harmonic transition-state theory on rev-vdW-DF2 gives the loss of one H atom from adsorbed CH3C(O)O to the Pt(111) surface, leaving CH2C(O)O* and H* (remark: this method missed its lab check on barriers) a log10 of the forward rate constant in s⁻¹ (200 °C) of -1.9, a log10 of the forward rate constant in s⁻¹ (300 °C) of 0.5, a log10 of the forward rate constant in s⁻¹ (400 °C) of 2.2 and a log10 of the backward rate constant in s⁻¹ (300 °C, per site at unit coverages) of 5.6.

harmonic transition-state theory on rev-vdW-DF2 gives the reaction AlH2(N(CH3)2)* → AlH(N(CH3)2)* + H* on Al/Cu-terminated η2-CuAl(001) (axes b < c < a) (remark: this method missed its lab check on barriers) a log10 of the forward rate constant in s⁻¹ (200 °C) of 6.3, a log10 of the forward rate constant in s⁻¹ (300 °C) of 7.4, a log10 of the forward rate constant in s⁻¹ (400 °C) of 8.3, a log10 of the backward rate constant in s⁻¹ (300 °C, per site at unit coverages) of 8.4 and a log10 of the reaction probability per collision from the gas (300 °C) of 0.0.

harmonic transition-state theory on r2SCAN+rVV10//rev-vdW-DF2 gives N2O(ads) → N2(ads) + O(ads) on Ir(111) at a Cl precoverage of 7.8 nm⁻² (lateral cell area: 1.03 nm²) (remark: the same calculation in rev-vdW-DF2 missed its lab check on clean surfaces' barriers; the layer rearranges into a higher form than its reference, and a lower one may exist; the search may have missed a lower arrangement of the layer) a log10 of the forward rate constant in s⁻¹ (200 °C) of 6.2, a log10 of the forward rate constant in s⁻¹ (300 °C) of 6.9, a log10 of the forward rate constant in s⁻¹ (400 °C) of 7.3, a log10 of the backward rate constant in s⁻¹ (300 °C, per site at unit coverages) of -6.2 and a log10 of the reaction probability per collision from the gas (300 °C, if the layer doesn't block it) of -5.6.

harmonic transition-state theory on RPBE//rev-vdW-DF2 gives the reaction HCOOH* → HCO* + OH* on Ru(10-15) precovered with 5.9 C2H5 per nm² (1.35 nm² cell) (remark: the layer rearranges into a higher form than its reference, and a lower one may exist; the layer has a lower arrangement that the search missed; the barrier may be too high, as the path starts above the reactants' lowest state; the search may have missed a lower arrangement of the layer; the reactant is unbound in this method, so this means little) a log10 of the forward rate constant in s⁻¹ (200 °C) of 2.6, a log10 of the forward rate constant in s⁻¹ (300 °C) of 4.2 and a log10 of the forward rate constant in s⁻¹ (400 °C) of 5.3.

harmonic transition-state theory on RPBE//rev-vdW-DF2 gives the reaction TaCl* → Ta* + Cl* on Al-terminated Al3Ta(110) precovered with 17.2 Al per nm² (1.4 nm² cell) (remark: the surface itself rearranges; a lower path, on which other bonds change too, may exist) a log10 of the forward rate constant in s⁻¹ (200 °C) of -2.7, a log10 of the forward rate constant in s⁻¹ (300 °C) of 0.0 and a log10 of the forward rate constant in s⁻¹ (400 °C) of 1.8.

harmonic transition-state theory on rev-vdW-DF2 predicts that CoH(PF3)4* → CoH(PF3)3* + PF3* over CoSi(100) terminated by Co and Si, N(CH3)2 precoverage 2.6 nm⁻² (lateral cell area: 1.56 nm²) (remark: this method missed its lab check on clean surfaces' barriers; it may split as it lands; only an estimate, as no saddle converged; may be too fast, as any rise to the separated fragments isn't counted) has a log10 of the forward rate constant in s⁻¹ (200 °C) of 1.6, a log10 of the forward rate constant in s⁻¹ (300 °C) of 3.3 and a log10 of the forward rate constant in s⁻¹ (400 °C) of 4.5.

harmonic transition-state theory on rev-vdW-DF2 predicts that HI* → H* + I* on mixed Ni/Si-terminated NiSi(111), I-precovered at 6.0 per nm² (lateral cell area: 1.16 nm²) (remark: this method missed its lab check on clean surfaces' barriers; an adsorbed state may be short-lived) has a log10 of the forward rate constant in s⁻¹ (200 °C) of 5.1, a log10 of the forward rate constant in s⁻¹ (300 °C) of 6.4 and a log10 of the forward rate constant in s⁻¹ (400 °C) of 7.3.

harmonic transition-state theory on r2SCAN+rVV10//rev-vdW-DF2 predicts that the reaction Ru(chd)(CO)3* → Ru(chd)(CO)2* + CO* on Al-terminated RuAl(100) precovered with 1.9 CH3CH(CH2)CH3 per nm² (1.61 nm² cell, chd: 1,3-cyclohexadiene) (remark: the same calculation in rev-vdW-DF2 missed its lab check on clean surfaces' barriers; DFT didn't follow the whole path; may be too fast, as any rise to the separated fragments isn't counted) has a log10 of the forward rate constant in s⁻¹ (200 °C) of 8.9, a log10 of the forward rate constant in s⁻¹ (300 °C) of 9.5 and a log10 of the forward rate constant in s⁻¹ (400 °C) of 9.9.

harmonic transition-state theory on rev-vdW-DF2 gives Si2H6* → SiH3SiH2* + H* on Cl-precovered, Si-terminated tetragonal MoSi2(112) (8.1 Cl/nm²) (lateral cell area: 1.24 nm²) (remark: this method missed its lab check on clean surfaces' barriers; the surface itself rearranges; the layer has a lower arrangement that the search missed; the saddle has no imaginary mode on a rigid slab; the layer rearranges into a higher form than its reference, and a lower one may exist; may include a further rebuilding of the surface) a log10 of the forward rate constant in s⁻¹ (200 °C) of 3.2, a log10 of the forward rate constant in s⁻¹ (300 °C) of 4.5 and a log10 of the forward rate constant in s⁻¹ (400 °C) of 5.5.

harmonic transition-state theory on RPBE//rev-vdW-DF2 gives the dissociation of adsorbed HCOOH into adsorbed COOH and H on CH2CHCH2-precovered Rh(111) (3.0 CH2CHCH2 per nm²) (lateral cell area: 1.01 nm²) (remark: the reactant is unbound in this method, so this means little) a log10 of the forward rate constant in s⁻¹ (200 °C) of 7.2, a log10 of the forward rate constant in s⁻¹ (300 °C) of 8.1 and a log10 of the forward rate constant in s⁻¹ (400 °C) of 8.8.

harmonic transition-state theory on optB88-vdW//rev-vdW-DF2 predicts that the reaction Sc(MeCp)3* → Sc(cyclo[C(CH2)CHCHCHCH])(MeCp)2* + H* on Al/Sc-terminated Al3Sc(111) precovered with 6.9 CH3 per nm² (2.03 nm² cell) (remark: the same calculation in rev-vdW-DF2 missed its lab check on clean surfaces' barriers; the surface itself rearranges; the layer rearranges into a higher form than its reference, and a lower one may exist; may be too fast, as any rise to the separated fragments isn't counted) has a log10 of the forward rate constant in s⁻¹ (200 °C) of -0.9, a log10 of the forward rate constant in s⁻¹ (300 °C) of 1.3, a log10 of the forward rate constant in s⁻¹ (400 °C) of 2.9 and a log10 of the reaction probability per collision from the gas (300 °C, if the layer doesn't block it) of -10.9.

harmonic transition-state theory on RPBE//rev-vdW-DF2 gives the reaction Ni(EtCp)* + H* → Ni* + EtCpH* on Al-terminated Ni2Al3(10-11) (EtCpH: 1-ethylcyclopentadiene) (remark: the surface itself rearranges; the saddle is only one stage's, and another may be higher; DFT didn't follow the whole path) a log10 of the forward rate constant in s⁻¹ (200 °C, per site at unit coverages) of -20.7, a log10 of the forward rate constant in s⁻¹ (300 °C, per site at unit coverages) of -15.0 and a log10 of the forward rate constant in s⁻¹ (400 °C, per site at unit coverages) of -11.0.

harmonic transition-state theory on optB88-vdW//rev-vdW-DF2 predicts that CH2CH* → CH2* + CH* on aluminum-terminated D0₂₃-phase ZrAl3(110) (remark: the same calculation in rev-vdW-DF2 missed its lab check on barriers) has a log10 of the forward rate constant in s⁻¹ (200 °C) of 1.3, a log10 of the forward rate constant in s⁻¹ (300 °C) of 3.3, a log10 of the forward rate constant in s⁻¹ (400 °C) of 4.7 and a log10 of the backward rate constant in s⁻¹ (300 °C, per site at unit coverages) of -2.2.

harmonic transition-state theory on rev-vdW-DF2 gives formation of cyclo[C(CH3)N(CH3)SiN(CH3)]* and H* from cyclo[C(CH3)N(CH3)SiHN(CH3)]* on the Ni(111) facet (remark: this method missed its lab check on barriers; the barrier may be far too high, as the top wasn't joined to the reactant; no saddle, as the path falls straight to the products) a log10 of the forward rate constant in s⁻¹ (200 °C) of 9.1, a log10 of the forward rate constant in s⁻¹ (300 °C) of 9.6, a log10 of the forward rate constant in s⁻¹ (400 °C) of 9.9 and a log10 of the backward rate constant in s⁻¹ (300 °C, per site at unit coverages) of 5.8.

harmonic transition-state theory on RPBE//rev-vdW-DF2 gives the reaction Hf(CpH)(NH2)* → Hf(CpH)* + NH2* on Hf/N-terminated HfN(100) a log10 of the forward rate constant in s⁻¹ (200 °C) of 0.0, a log10 of the forward rate constant in s⁻¹ (300 °C) of 2.2, a log10 of the forward rate constant in s⁻¹ (400 °C) of 3.8 and a log10 of the backward rate constant in s⁻¹ (300 °C, per site at unit coverages) of 11.3.

harmonic transition-state theory on optB88-vdW//rev-vdW-DF2 gives SiH2I2* → SiH2I* + I* on Ru/Si-terminated CsCl-type RuSi(110) with 5.1 I/nm² preadsorbed (lateral cell area: 0.97 nm²) (remark: the same calculation in rev-vdW-DF2 missed its lab check on clean surfaces' barriers; the barrier may be too low, as DFT didn't follow the whole path) a log10 of the forward rate constant in s⁻¹ (200 °C) of 4.3, a log10 of the forward rate constant in s⁻¹ (300 °C) of 5.7, a log10 of the forward rate constant in s⁻¹ (400 °C) of 6.6, a log10 of the backward rate constant in s⁻¹ (300 °C, per site at unit coverages) of 3.2 and a log10 of the reaction probability per collision from the gas (300 °C, if the layer doesn't block it) of -6.8.

harmonic transition-state theory on optB88-vdW//rev-vdW-DF2 predicts that the reaction Al(C2H5)2(Cp)* → Al(C2H5)2* + (Cp)* on Al-terminated θ-CuAl2(001) (remark: the same calculation in rev-vdW-DF2 missed its lab check on barriers; an adsorbate's ring lies on the surface, and has nearly left its metal) has a log10 of the forward rate constant in s⁻¹ (200 °C) of 11.4, a log10 of the forward rate constant in s⁻¹ (300 °C) of 11.8 and a log10 of the forward rate constant in s⁻¹ (400 °C) of 12.0.

harmonic transition-state theory on r2SCAN+rVV10//rev-vdW-DF2 gives the reaction Sc(CH3C(O)CHC(CH2)O)(acac)* → Sc(acac)* + CH3C(O)CHC(CH2)O* on Sc/Si-terminated ScSi(010) (axes c < a < b) (acac: acetylacetonate) (remark: the same calculation in rev-vdW-DF2 missed its lab check on barriers; only an estimate, as no saddle converged) a log10 of the forward rate constant in s⁻¹ (200 °C) of -13.1, a log10 of the forward rate constant in s⁻¹ (300 °C) of -8.6, a log10 of the forward rate constant in s⁻¹ (400 °C) of -5.5 and a log10 of the backward rate constant in s⁻¹ (300 °C, per site at unit coverages) of 6.2.

harmonic transition-state theory on rev-vdW-DF2 predicts that the reaction SiBr3Cl* → SiBr3* + Cl* on Si-terminated HfSi(210) (axes b < c < a) (remark: this method missed its lab check on barriers; the path may rise further; only an estimate, as no saddle converged; further bonds break past the saddle) has a log10 of the forward rate constant in s⁻¹ (200 °C) of 12.2, a log10 of the forward rate constant in s⁻¹ (300 °C) of 12.2, a log10 of the forward rate constant in s⁻¹ (400 °C) of 12.2, a log10 of the backward rate constant in s⁻¹ (300 °C, per site at unit coverages) of -9.3 and a log10 of the reaction probability per collision from the gas (300 °C) of 0.0.

harmonic transition-state theory on rev-vdW-DF2 gives MoF5* → MoF4* + F* on I-precovered, Si-terminated Mo3Si(110) (5.2 I/nm²) (lateral cell area: 1.35 nm²) (remark: this method missed its lab check on clean surfaces' barriers; may be too fast, as any rise to the separated fragments isn't counted) a log10 of the forward rate constant in s⁻¹ (200 °C) of 7.4, a log10 of the forward rate constant in s⁻¹ (300 °C) of 8.4, a log10 of the forward rate constant in s⁻¹ (400 °C) of 9.1 and a log10 of the reaction probability per collision from the gas (300 °C, if the layer doesn't block it) of 0.0.

harmonic transition-state theory on r2SCAN+rVV10//rev-vdW-DF2 predicts that SiHCl3* → SiCl3* + H* on NbSi2(10-12), Si-terminated, 3.9 CH3O nm⁻² precoverage (lateral cell area: 1.53 nm²) (remark: the same calculation in rev-vdW-DF2 missed its lab check on clean surfaces' barriers; it may split as it lands; the saddle is mainly another motion than the bond's breaking; may be too fast, as any rise to the separated fragments isn't counted) has a log10 of the forward rate constant in s⁻¹ (200 °C) of 8.8, a log10 of the forward rate constant in s⁻¹ (300 °C) of 9.3 and a log10 of the forward rate constant in s⁻¹ (400 °C) of 9.6.

harmonic transition-state theory on r2SCAN+rVV10//rev-vdW-DF2 predicts that the dissociation step *SiH(CH3)3 → *SiH(CH3)2 + *CH3 on the (111) facet of Cu (remark: the same calculation in rev-vdW-DF2 missed its lab check on barriers; a lower path, on which other bonds change too, may exist; only an estimate, as no saddle converged) has a log10 of the forward rate constant in s⁻¹ (200 °C) of 1.7, a log10 of the forward rate constant in s⁻¹ (300 °C) of 3.4, a log10 of the forward rate constant in s⁻¹ (400 °C) of 4.6, a log10 of the backward rate constant in s⁻¹ (300 °C, per site at unit coverages) of 5.9 and a log10 of the reaction probability per collision from the gas (300 °C) of -6.1.

harmonic transition-state theory on RPBE//rev-vdW-DF2 gives the reaction Ti(N(CH3)2)2Cl2* → Ti(CH3NCH2)(N(CH3)2)Cl2* + H* on Al-terminated γ-TiAl(110) precovered with 5.8 C2H5 per nm² (lateral cell area: 1.37 nm²) (remark: the surface itself rearranges; may include a further rebuilding of the surface; may be too fast, as any rise to the separated fragments isn't counted; the reactant is unbound in this method, so this means little) a log10 of the forward rate constant in s⁻¹ (200 °C) of -15.6, a log10 of the forward rate constant in s⁻¹ (300 °C) of -10.8 and a log10 of the forward rate constant in s⁻¹ (400 °C) of -7.3.

harmonic transition-state theory on RPBE//rev-vdW-DF2 predicts that SiFI(a) → SiI(a) + F(a) on CoSi2(110)-Co/Si has a log10 of the forward rate constant in s⁻¹ (200 °C) of 4.9, a log10 of the forward rate constant in s⁻¹ (300 °C) of 6.2, a log10 of the forward rate constant in s⁻¹ (400 °C) of 7.2 and a log10 of the backward rate constant in s⁻¹ (300 °C, per site at unit coverages) of 3.9.

harmonic transition-state theory on rev-vdW-DF2 gives the dissociation of adsorbed CH3CH(CH3)OH into adsorbed CH3CH(CH3)O and H on N(CH3)2-precovered Mo(110) (4.5 N(CH3)2 per nm²) (lateral cell area: 1.12 nm²) (remark: this method missed its lab check on clean surfaces' barriers; the layer rearranges into a higher form than its reference, and a lower one may exist; may be too fast, as any rise to the separated fragments isn't counted) a log10 of the forward rate constant in s⁻¹ (200 °C) of 7.9, a log10 of the forward rate constant in s⁻¹ (300 °C) of 8.4 and a log10 of the forward rate constant in s⁻¹ (400 °C) of 8.7.

harmonic transition-state theory on rev-vdW-DF2 gives SiH3SiHSiH3* → SiH3SiH* + SiH3* on the Si-terminated TiSi(210) surface (b < c < a) (remark: this method missed its lab check on barriers; an adsorbate has partly split) a log10 of the forward rate constant in s⁻¹ (200 °C) of 8.1, a log10 of the forward rate constant in s⁻¹ (300 °C) of 8.9 and a log10 of the forward rate constant in s⁻¹ (400 °C) of 9.5.

harmonic transition-state theory on optB88-vdW//rev-vdW-DF2 gives the reaction Rh(CH2CHCH2)(CO)2* → Rh(CH2CCH2)(CO)2* + H* on Si-terminated MnP-type RhSi(011) (axes b < a < c) precovered with 3.8 CH2CHCH2 per nm² (lateral cell area: 1.58 nm²) (remark: the same calculation in rev-vdW-DF2 missed its lab check on clean surfaces' barriers; the layer has a lower arrangement that the search missed; the surface itself rearranges; the barrier may be too low, as DFT didn't follow the whole path; may be too fast, as any rise to the separated fragments isn't counted) a log10 of the forward rate constant in s⁻¹ (200 °C) of -0.6, a log10 of the forward rate constant in s⁻¹ (300 °C) of 1.9 and a log10 of the forward rate constant in s⁻¹ (400 °C) of 3.7.

harmonic transition-state theory on r2SCAN+rVV10//rev-vdW-DF2 predicts that the reaction cyclo[C(CH2)CCHCHCH]* → cyclo[CCCHCHCH]* + CH2* on Si-terminated ZrSi2(021) (axes c < a < b) (remark: the same calculation in rev-vdW-DF2 missed its lab check on barriers; the barrier may be far too high, as the path may not begin at the reactant's lowest pose) has a log10 of the forward rate constant in s⁻¹ (200 °C) of -1.1, a log10 of the forward rate constant in s⁻¹ (300 °C) of 1.5, a log10 of the forward rate constant in s⁻¹ (400 °C) of 3.4 and a log10 of the backward rate constant in s⁻¹ (300 °C, per site at unit coverages) of 1.1.

harmonic transition-state theory on rev-vdW-DF2 gives SiHCl3* → SiCl3* + H* on TaSi2(10-12), Si-terminated, 3.9 N(CH3)2 nm⁻² precoverage (lateral cell area: 1.53 nm²) (remark: this method missed its lab check on clean surfaces' barriers; the barrier may be too low, as DFT didn't follow the whole path; may be too fast, as any rise to the separated fragments isn't counted) a log10 of the forward rate constant in s⁻¹ (200 °C) of 0.6, a log10 of the forward rate constant in s⁻¹ (300 °C) of 2.7, a log10 of the forward rate constant in s⁻¹ (400 °C) of 4.2 and a log10 of the reaction probability per collision from the gas (300 °C, if the layer doesn't block it) of -10.6.

harmonic transition-state theory on rev-vdW-DF2 gives the reaction SiCH3* → CH3* + Si* on Si/Ti-terminated C54-TiSi2(131) (axes a < b < c) (remark: this method missed its lab check on barriers) a log10 of the forward rate constant in s⁻¹ (200 °C) of 7.2, a log10 of the forward rate constant in s⁻¹ (300 °C) of 8.1, a log10 of the forward rate constant in s⁻¹ (400 °C) of 8.9 and a log10 of the backward rate constant in s⁻¹ (300 °C, per site at unit coverages) of 9.5.

harmonic transition-state theory on rev-vdW-DF2 gives the reaction Ni(CH2CHCH2)(Cp)* → Ni(cyclo[CCHCHCHCH])(CH2CHCH2)* + H* on Al/Ni-terminated NiAl(110) precovered with 22.4 Ni per nm² (lateral cell area: 0.94 nm²) (remark: this method missed its lab check on clean surfaces' barriers; the surface itself rearranges; the program warned about an electronic state; an adsorbate's ring lies on the surface, and has nearly left its metal; an adsorbed state may be short-lived; the barrier may be too high, as the path starts above the reactants' lowest state; only an estimate, as no saddle converged; may be too fast, as any rise to the separated fragments isn't counted) a log10 of the forward rate constant in s⁻¹ (200 °C) of 4.3, a log10 of the forward rate constant in s⁻¹ (300 °C) of 5.8 and a log10 of the forward rate constant in s⁻¹ (400 °C) of 6.9.